DFT results

At the HSE06 on r2SCAN+rVV10 geometries level, polar orthorhombic (Pca21) HfO2 with Gd on 12.5% of the cation sites and compensating vacancies on 3.12% of the O sites ((111) film at -2% biaxial strain, one quasi-random Hf28Gd4O62 cell) (remark: not checked against measurements; 4f levels left out) shows a computed band gap E_g (counting any defect levels) of 5.41 eV.
According to r2SCAN+rVV10//rev-vdW-DF2, CO on the Al-terminated (110) surface of Al3Ti (remark: the same calculation in rev-vdW-DF2 missed its lab check) has an adsorbate binding energy (negative = attractive) of -1.29 eV and a reaction energy to form it from the gases CH4, H2O and H2 of 1.78 eV.
According to TASK on r2SCAN geometries, hexagonal SiC (4H, P6₃mc) with 1.3×10²¹ Al atoms/cm³ occupying 2.78% of the Si positions (periodic supercell, dopant charge state q = 0, h site next to 4 C, undoped r2SCAN cell parameters, site point group 3m, SOC not included) (remark: the same calculation in HSE06 missed its lab check; another form is close in energy, and other methods may prefer it) has a Drude optical mass parallel to c for the rigid valence bands of the undoped host with the same number of holes of 0.923 m_e and an optical (conductivity) effective mass of holes normal to the c axis (undoped host, RBA, same carrier density) of 1.07 m_e.
At the r2SCAN+rVV10 level, B2H6 on clean Si(100)-p(2×2) with buckled dimers (adsorbed without dissociation, 0.85/nm²) (remark: at best metastable, as a reacted form is lower in r2SCAN+rVV10) shows a surface distortion energy of 0.06 eV, an E(adsorbate in adsorbed geometry) − E(relaxed free adsorbate) of 0.08 eV, an interaction energy between the distorted adsorbate and distorted surface of -0.56 eV and an adsorption energy contribution from nonlocal vdW correlation of -0.19 eV.
According to scalar-relativistic ωB97M-V, a pair of neutral Ti and Fe atoms in vacuum (lowest-energy electronic solution found, vs. two non-interacting atoms) (remark: not checked against measurements) has an interatomic potential energy U(r) at r = 0.5 Å of 1047.3 eV, an interatomic potential energy U(r) at r = 0.6 Å of 530.0 eV, an interatomic potential energy U(r) at r = 0.7 Å of 278.1 eV, an interatomic potential energy U(r) at r = 0.8 Å of 152.9 eV, an interatomic potential energy U(r) at r = 0.9 Å of 86.81 eV and an interatomic potential energy U(r) at r = 1 Å of 49.19 eV.
At the r2SCAN level, ZrO2 (polar orthorhombic, No. 29) doped with Ga on 12.5% of cation sites and F on 6.25% of anion sites (stress-free, one Zr28Ga4O60F4 SQS, monodomain, 1 = long axis, 3 = polarization direction with fluorite as the nonpolar reference) (remark: not checked against measurements) shows a piezoelectric modulus e31 of -2.21 C/m², a piezoelectric modulus e32 of -2.02 C/m², a piezoelectric modulus e15 of -0.18 C/m² and a piezoelectric modulus e24 of 0.83 C/m².
At the CCSD(T) with measured sublimation enthalpies level, the reaction MoHCp(CO)3(g) → Mo(s) + 1/2 C2H4(g) + 2 C2H2(g) + 3 CO(g) shows a reaction enthalpy ΔH at T = 298 K of 4.97 eV.
At the scalar-relativistic Hartree-Fock level, a pair of neutral B and Kr atoms in vacuum (b = 0 trajectory on the lowest electronic state found, as a function of relative translational energy) (remark: not checked against measurements) shows an apsis of the collision at 1 eV of 2.268 Å, an apsis of the collision at 3 eV of 1.801 Å, an apsis of the collision at 10 eV of 1.386 Å, an apsis of the collision at 30 eV of 1.108 Å, an apsis of the collision at 100 eV of 0.817 Å and an apsis of the collision at 300 eV of 0.566 Å.